Simulation summary

VIr2 (I41/amd), (116) surface / r2SCAN / surface energy per unit area: 2.62 J/m^2
Cu2HgGeTe2S2 (Fmm2), (010) surface / r2SCAN / surface energy per unit area: 0.34 J/m^2
HfTiRe (#74), (010) face / r2SCAN / surface energy per unit area: 2.57 J/m^2
BaYCuTe3 (#63), (130) face / r2SCAN+rVV10 / surface energy per unit area: 0.49 J/m^2
ilmenite-type MnSnO3 (#148), (0001) face / r2SCAN / surface energy per unit area: 0.72 J/m^2
Y3Fe2Ru4 (P-1), (111) surface / r2SCAN+rVV10 / surface energy per unit area: 2.21 J/m^2
Ti2WSi2 (P4/mbm), (111) surface / r2SCAN / surface energy per unit area: 2.39 J/m^2
Ti2MoZn (P4/mmm), (001) surface / r2SCAN / surface energy per unit area: 1.77 J/m^2
TiTe3 (#11), (10-3) face / optB86b-vdW (remark: perhaps lowered by a distortion) / surface energy per unit area: 0.31 J/m^2
pyrite-type PtP2 (#205), (100) face / r2SCAN / surface energy per unit area: 1.60 J/m^2
Sc4TiCo5 (P4/mmm), (001) surface / r2SCAN / surface energy per unit area: 2.06 J/m^2
TaNb15B16 (Cmm2), (001) surface / r2SCAN / surface energy per unit area: 3.46 J/m^2